DFT results

phonons at Γ and the response to a field (r2SCAN) predicts that NbKN<sub>2</sub> (Pna2<sub>1</sub>, No. 33) has an ε<sub>static</sub> as supplied to AMSET of 14.0 and an effective PO phonon energy ħω_PO of 70 meV.

HSE gives Cs2UO4 (I4/mmm) a calculated band gap of 3.6 eV.